Compound & Space group & Case & Method & Remark & Result \\
\hline
tetragonal LuBaTe$_{2}$ & P4/mmm & using the BaLaTe$_{2}$ cell parameters & r2SCAN & - & average nearest-neighbor distance ⟨d$_{NN}$⟩ 3.371 Å; mean distance between the lutetium site and the 6 closest atoms 3.372 Å \\
tetragonal BiMn$_{2}$ & P4/nmm & - & r2SCAN & not the ground state; doubtful: two programs disagree under PBEsol & average nearest-neighbor distance ⟨d$_{NN}$⟩ 2.904 Å; cell length c 7.101 Å; mean distance between the bismuth site and the 9 closest atoms 2.948 Å \\
zinc-blende AlSb & - & [110]–[001] shear strain: +2.25% & HSE06 & - & average nearest-neighbor distance ⟨d$_{NN}$⟩ 2.660 Å; shortest Al–X distance (X in the first shell) 2.660 Å; longest Al–X distance (X = first-shell neighbor) 2.683 Å \\
tetragonal PbGaZn$_{2}$Li & I$\bar{4}$m2 & using the LiZn$_{2}$GaAl cell parameters & r2SCAN & - & average nearest-neighbor distance ⟨d$_{NN}$⟩ 2.555 Å; mean distance between the lead site and the 8 closest atoms 2.677 Å \\